formula  functional  remark  result
single Au adatom at a square-microfacet (A-type) step on the Ru(0001) surface  transition-state theory on RPBE with PBEsol's prefactor  the same calculation in r2SCAN+rVV10 missed its lab check on barriers  rate per path of hopping along the step's foot (25 °C) 5.8e+06 s⁻¹; rate per path of hopping along the step's foot (100 °C) 8e+07 s⁻¹; rate per path of hopping along the step's foot (250 °C) 1.6e+09 s⁻¹; rate per path of hopping along the step's foot (400 °C) 8.4e+09 s⁻¹
single Nb adatom at a square-microfacet (A-type) step on the Ni(111) surface  transition-state theory on RPBE  the same calculation in r2SCAN+rVV10 missed its lab check on barriers; the adatom is metastable, as it's lower once it enters or rearranges the surface  rate per path of hopping along the step's foot (25 °C) 1e+06 s⁻¹; rate per path of hopping along the step's foot (100 °C) 2.1e+07 s⁻¹; rate per path of hopping along the step's foot (250 °C) 6.3e+08 s⁻¹; rate per path of hopping along the step's foot (400 °C) 4.2e+09 s⁻¹
single Sb adatom at a square-microfacet (A-type) step on the Ag(111) surface  transition-state theory on r2SCAN+rVV10  this method missed its lab check on barriers  rate per path of hopping along the step's foot (25 °C) 460000 s⁻¹; rate per path of hopping along the step's foot (100 °C) 1e+07 s⁻¹; rate per path of hopping along the step's foot (250 °C) 3.6e+08 s⁻¹; rate per path of hopping along the step's foot (400 °C) 2.6e+09 s⁻¹
single Al atom adsorbed at a close-packed step of Ta(110)  transition-state theory on RPBE with PBEsol's prefactor  the same calculation in r2SCAN+rVV10 missed its lab check on barriers  rate per path of hopping along the step's foot (25 °C) 4.4e+06 s⁻¹; rate per path of hopping along the step's foot (100 °C) 7.1e+07 s⁻¹; rate per path of hopping along the step's foot (250 °C) 1.7e+09 s⁻¹; rate per path of hopping along the step's foot (400 °C) 9.6e+09 s⁻¹
Al/Mg(0001) (single adatom, B step, triangular microfacet)  transition-state theory on r2SCAN+rVV10  this method missed its lab check on barriers; the adatom is metastable, as it's lower once it enters or rearranges the surface  rate per path of hopping along the step's foot (25 °C) 1.7e+08 s⁻¹; rate per path of hopping along the step's foot (100 °C) 1.3e+09 s⁻¹; rate per path of hopping along the step's foot (250 °C) 1.2e+10 s⁻¹; rate per path of hopping along the step's foot (400 °C) 4.4e+10 s⁻¹
Hf/Pd(111) (single adatom, B step, triangular microfacet)  transition-state theory on RPBE with PBEsol's prefactor  the same calculation in r2SCAN+rVV10 missed its lab check on barriers; the adatom is metastable, as it's lower once it enters or rearranges the surface; the slab's magnetism may be an artefact  rate per path of hopping along the step's foot (25 °C) 1.4e+07 s⁻¹; rate per path of hopping along the step's foot (100 °C) 1.4e+08 s⁻¹; rate per path of hopping along the step's foot (250 °C) 2.1e+09 s⁻¹; rate per path of hopping along the step's foot (400 °C) 9.1e+09 s⁻¹
a single Cu adatom at a close-packed step, with Ge in every second site of its edge, of Cu(100)  transition-state theory on PBEsol with r2SCAN+rVV10's prefactor  the same calculation in r2SCAN+rVV10 missed its lab check on barriers; the added element's arrangement is assumed  rate per path of hopping along the step's foot (25 °C) 1.2e+06 s⁻¹
a single Pt adatom at a close-packed step of V(110)  transition-state theory on RPBE with PBEsol's prefactor  the same calculation in r2SCAN+rVV10 missed its lab check on barriers  rate per path of hopping along the step's foot (25 °C) 120000 s⁻¹; rate per path of hopping along the step's foot (100 °C) 3.4e+06 s⁻¹; rate per path of hopping along the step's foot (250 °C) 1.4e+08 s⁻¹; rate per path of hopping along the step's foot (400 °C) 1.1e+09 s⁻¹
single Mo atom adsorbed at a close-packed step of Au(100)  transition-state theory on PBEsol with r2SCAN+rVV10's prefactor  the same calculation in r2SCAN+rVV10 missed its lab check on barriers; the adatom is metastable, as it's lower once it enters or rearranges the surface  rate per path of hopping along the step's foot (25 °C) 210 s⁻¹; rate per path of hopping along the step's foot (100 °C) 24000 s⁻¹; rate per path of hopping along the step's foot (250 °C) 5.2e+06 s⁻¹; rate per path of hopping along the step's foot (400 °C) 1e+08 s⁻¹
Pd/Pt(111) (single adatom, B step, triangular microfacet)  transition-state theory on PBEsol  the same calculation in r2SCAN+rVV10 missed its lab check on barriers  rate per path of hopping along the step's foot (25 °C) 3700 s⁻¹; rate per path of hopping along the step's foot (100 °C) 210000 s⁻¹; rate per path of hopping along the step's foot (250 °C) 2.1e+07 s⁻¹; rate per path of hopping along the step's foot (400 °C) 2.6e+08 s⁻¹
single Zr adatom at a square-microfacet (A-type) step on the Al(111) surface  transition-state theory on PBEsol with r2SCAN+rVV10's prefactor  the same calculation in r2SCAN+rVV10 missed its lab check on barriers; the adatom is metastable, as it's lower once it enters or rearranges the surface  rate per path of hopping along the step's foot (25 °C) 1.2e+08 s⁻¹; rate per path of hopping along the step's foot (100 °C) 8.8e+08 s⁻¹; rate per path of hopping along the step's foot (250 °C) 8.8e+09 s⁻¹; rate per path of hopping along the step's foot (400 °C) 3.1e+10 s⁻¹
a single Zr adatom at a close-packed step of Rh(100)  transition-state theory on r2SCAN+rVV10 with PBEsol's prefactor  this method missed its lab check on barriers; the program warned about an electronic state; the slab's magnetism may be an artefact  rate per path of hopping along the step's foot (25 °C) 700 s⁻¹; rate per path of hopping along the step's foot (100 °C) 62000 s⁻¹; rate per path of hopping along the step's foot (250 °C) 1e+07 s⁻¹; rate per path of hopping along the step's foot (400 °C) 1.8e+08 s⁻¹